DFT results

Compound  Symmetry  Functional  Result
molybdic anhydride (MoO3)  #20  r²SCAN+D4  hole effective mass in the lightest direction 2.23 mₑ; splitting between the top two valence bands at the VBM 0.40 eV; electron effective mass averaged in the layer plane 0.21 mₑ
TlBO3  R-3c  a calculation of effective masses (r²SCAN on HSE06's structure, without spin-orbit coupling)  hole effective mass in the lightest direction 1.25 mₑ; m_h* along the heaviest direction 2.30 mₑ; splitting between the top two valence bands at the VBM 0.81 eV; smallest vertical gap to the next band up among states near the conduction band edge 3.29 eV; minimum energy spacing between the highest and second-highest valence bands near the band edge 0.49 eV
Ba2ThPoO6  #14  DFT (r2SCAN)  hole effective mass in the lightest direction 0.63 mₑ; m_h* along the heaviest direction 0.76 mₑ; valence-band DOS effective mass 0.97 mₑ; splitting between the top two valence bands at the VBM 0.02 eV; minimum energy spacing between the highest and second-highest valence bands near the band edge 0.00 eV; energy separation between the VBM and the opposite-spin valence band edge 0.00 eV
In3AsSe3  P3m1  a calculation of effective masses (r²SCAN on HSE06+D3's structure, without spin-orbit coupling)  hole effective mass in the lightest direction 0.73 mₑ; m_h* along the heaviest direction 18.74 mₑ; splitting between the top two valence bands at the VBM 0.00 eV; smallest vertical gap to the next band up among states near the conduction band edge 1.45 eV; minimum energy spacing between the highest and second-highest valence bands near the band edge 0.00 eV
CaMgNiH4  P213  r²SCAN+rVV10  hole effective mass in the lightest direction 1.83 mₑ; m_h* along the heaviest direction 1.83 mₑ; valence-band DOS effective mass 9.99 mₑ; splitting between the top two valence bands at the VBM 0.13 eV; minimum energy spacing between the highest and second-highest valence bands near the band edge 0.00 eV; energy separation between the VBM and the opposite-spin valence band edge 0.00 eV
AuBr  P42/ncm  a calculation of effective masses (r²SCAN on HSE06+D3's structure, without spin-orbit coupling)  hole effective mass in the lightest direction 0.50 mₑ; m_h* along the heaviest direction 3.90 mₑ; valence-band DOS effective mass 1.38 mₑ; splitting between the top two valence bands at the VBM 0.00 eV; minimum energy spacing between the highest and second-highest valence bands near the band edge 0.00 eV
K2Mg3SiP4  #21  a calculation of effective masses (r²SCAN on HSE06's structure, without spin-orbit coupling)  hole effective mass in the lightest direction 0.64 mₑ; m_h* along the heaviest direction 1.31 mₑ; splitting between the top two valence bands at the VBM 0.26 eV; smallest vertical gap to the next band up among states near the conduction band edge 1.05 eV; minimum energy spacing between the highest and second-highest valence bands near the band edge 0.21 eV; energy of the lowest opposite-spin conduction state above the conduction band minimum 0.00 eV
GeSiO3  #148  DFT (r2SCAN)  hole effective mass in the lightest direction 0.56 mₑ; m_h* along the heaviest direction 0.64 mₑ; splitting between the top two valence bands at the VBM 2.25 eV; smallest vertical gap to the next band up among states near the conduction band edge 0.90 eV; minimum energy spacing between the highest and second-highest valence bands near the band edge 2.08 eV